We ran r²SCAN on the (210) surface of ScNiSb (F-43m) (no spin) (remark: perhaps lowered by a distortion) and found that its surface energy is 0.44 J/m².

We ran r²SCAN on SrVO3F (P21/c) and found that its volume is 14.1 Å³ per atom.

When monoclinic GeTeSe (C2/m, No. 12) is calculated with r²SCAN+rVV10, the density is 4.78 g/cm³ and the cohesive energy is 3.21 eV/atom. Experimentally, GeTeSe (β) has a density of 5.2 g/cm³ (after shock compression).

We ran r²SCAN+rVV10 on monoclinic YZrAsS₅ (P2₁, No. 4) and found that its formation energy is -1.42 eV per atom.

We ran AFQMC on cohesion (with the RPA's size correction) on tetragonal RuB₄ (ruthenium tetraboride) (P4₂/nmc, No. 137) and found that its cohesive energy by AFQMC is 6.18 eV per atom and its share of the cohesive energy that comes from correlation is 49 %.

We ran r²SCAN+rVV10 on trigonal ordered Hg₀.₈Cd₀.₂Te (P3m1, No. 156) and found that its bulk modulus is 43 GPa.

When orthorhombic Mo₃CrRh₁₁Pt (Pmm2, No. 25) is calculated with r²SCAN, the net magnetic moment is 0.00 μB per atom.

When Mg2CrH8 (I-42m) is calculated with r²SCAN, the formation energy is -0.15 eV per atom.

We ran r²SCAN+rVV10 on Te2SO3 (P21) and found that its calculated band gap is 0.98 eV.

When monoclinic Sr₃Nb₂As₄ (P2₁/m, No. 11) is calculated with r²SCAN, the formation energy is -1.02 eV per atom.

When orthorhombic SeO (selenium monoxide) (Fmm2, No. 42) is calculated with r²SCAN+rVV10, the volume is 15.9 Å³ per atom.

We ran r²SCAN on hexagonal GaTi₃N₄ (P6̄m2, No. 187) and found that its volume is 10.1 Å³ per atom.

When tetragonal Ta₂OsSi (P4₂/n, No. 86) is calculated with a learned potential, on a structure that the potential relaxed and DFT didn't, the volume by a learned potential, on a structure that it relaxed and DFT didn't is 15.65 Å³ per atom, the formation energy by a learned potential, on a structure that it relaxed and DFT didn't is -0.483 eV per atom and the energy above rivals by a learned potential, on a structure that it relaxed and DFT didn't is 58 meV per atom.

When tetragonal BiAuSc₂O₆ (I4/mcm, No. 140) is calculated with r²SCAN+rVV10, the volume is 12.3 Å³ per atom.

When Cu3P2 (P21/c) (no spin) is calculated with r²SCAN+rVV10, the density is 6.21 g/cm³, the cohesive energy is 3.87 eV/atom and the states at Fermi level is 0.114 per eV per atom.

When Heusler Co₂VSi is calculated with r²SCAN, the largest atomic moment is 1.20 μB, the magnetisation is 0.78 T, the size of the spin polarisation at Fermi level is 100 % and the lead of parallel spins over the best other order is 99 meV per magnetic atom.